First-principles data

Cs2TeCl2Br4 [I4/mmm, #139] | HLE16 | mean electronic relative permittivity: 2.833 | long-wavelength refractive index (mean over directions): 1.683 | birefringence (extraordinary less ordinary index): -0.091
Hf2GeSiO8 [P-4m2], +1.5% biaxial strain in the (001) plane | PBEsol | mean electronic relative permittivity: 4.065 | long-wavelength refractive index (mean over directions): 2.016 | birefringence (extraordinary less ordinary index): 0.019
KSbF6 [Fm-3m, #225], [001] axis strained uniaxially by +1.5% | PBEsol | mean electronic relative permittivity: 1.655 | long-wavelength refractive index (mean over directions): 1.286 | birefringence (extraordinary less ordinary index): -0.002
CuAl3P2S2 [P-4m2, #115] | PBEsol (remark: doubtful) | mean electronic relative permittivity: 7.622 | long-wavelength refractive index (mean over directions): 2.761
Au3VSSe3 [R3m, #160] | PBEsol (remark: doubtful) | mean electronic relative permittivity: 10.14 | long-wavelength refractive index (mean over directions): 3.184
BeZnSeTe [Pmm2, #25], under biaxial strain of -3% in the (010) plane | PBEsol (remark: doubtful) | mean electronic relative permittivity: 7.745 | long-wavelength refractive index (mean over directions): 2.783
CuAu-ordered In0.5Ga0.5P | PBEsol (remark: doubtful) | mean electronic relative permittivity: 11.37 | long-wavelength refractive index (mean over directions): 3.372
Rb2UO4 [Cmmm, #65] | AM05 | mean electronic relative permittivity: 2.888 | long-wavelength refractive index (mean over directions): 1.699
ordered Ga0.5Al0.5P0.5As0.5 [P3m1, #156], under biaxial strain of +1.5% in the (0001) plane | PBEsol (remark: doubtful) | mean electronic relative permittivity: 10.78 | long-wavelength refractive index (mean over directions): 3.284
Rb3NbSeTe3 [R3m, #160] | PBEsol (remark: doubtful) | mean electronic relative permittivity: 5.194 | long-wavelength refractive index (mean over directions): 2.279
Pb2Hg2ZnTe5 [I-4m2, #119] | PBEsol (remark: doubtful) | mean electronic relative permittivity: 12.94 | long-wavelength refractive index (mean over directions): 3.597
ordered Ga0.5Al0.5As [P-4m2, #115] | PBEsol (remark: doubtful) | mean electronic relative permittivity: 11.41 | long-wavelength refractive index (mean over directions): 3.379
B4P3As [I-42m, #121], [001] axis strained uniaxially by -2% | EV93 (remark: doubtful) | mean electronic relative permittivity: 9.268 | long-wavelength refractive index (mean over directions): 3.044
ordered Zr0.5Ti0.5PdSi [P-4m2, #115] | N12 (remark: doubtful) | mean electronic relative permittivity: 20.73 | long-wavelength refractive index (mean over directions): 4.553
ordered Hf0.25Zr0.5Ti0.25O2 [C222, #21], +3% equibiaxial strain in (010), other strain components zero | PBEsol | mean electronic relative permittivity: 4.926 | long-wavelength refractive index (mean over directions): 2.220
HfZrGe2O8 [P-42m] | PBEsol (remark: doubtful) | mean electronic relative permittivity: 5.977 | long-wavelength refractive index (mean over directions): 2.445